| formula | space group | system | method | result |
|---|---|---|---|---|
| tetragonal Ga$_2$CuAsTe$_2$ | I$\bar{4}$m2, No. 119 | (100)-oriented surface | r²SCAN+rVV10 | surface formation energy 0.65 J/m² |
| Ag16ScGa8Al7Se32 | I-4 | - | HSEsol | theoretical E$_g$ 1.86 eV |
| cubic Cr$_4$GeS$_8$ | F$\bar{4}$3m, No. 216 | - | DFT-r2SCAN | elongation of the Wulff shape 1; particle flatness (Wulff model) 1; surface area fraction of the dominant form on the equilibrium crystal shape 97 %; surface energy weighted by Wulff facet area fractions 0.366 J/m²; formation energy at a particle size of 5 nm -0.816 eV/atom; Wadell sphericity of the Wulff polyhedron 0.82 |
| orthorhombic IrMoSi | Pnma, No. 62 | - | DFT-r2SCAN | E$_f$ -0.57 eV/atom |
| orthorhombic CaAlO$_4$B | Ccc2, No. 37 | - | DFT-r2SCAN | volumetric mass density 2.61 g cm⁻³; energy above the lowest-energy combination of other phases 10 meV/atom; cohesive energy per atom 6.46 eV/atom |
| cubic Ru$_2$Bi$_2$O$_7$ | Fd$\bar{3}$m, No. 227 | - | DFT-r2SCAN | theoretical E$_g$ 0.00 eV |
| tetragonal In$_3$CuSb$_2$Te$_2$ | P$\bar{4}$m2, No. 115 | - | DFT-PBEsol | magnetic moment per atom 0.00 μB per atom |
| monoclinic InBi$_3$Te$_6$ | Cm, No. 8 | - | r²SCAN+rVV10 | shear modulus 15 GPa; modulus of elasticity 39 GPa |